Computed values

compound, symmetry, system, theory, vibrational energy ħω of Br in the fixed host (lowest of three modes) [meV], vibrational energy ħω of Br in the fixed host (middle of three modes) [meV], vibrational energy ħω of Br in the fixed host (highest of three modes) [meV]
NiSi, "Pnma, #62", "V_Ni–Br complex, Br next to 5 Ni and 3 Si, one Si atom moved from its own site to a site of Ni", DFT (r2SCAN), 18, 21, 24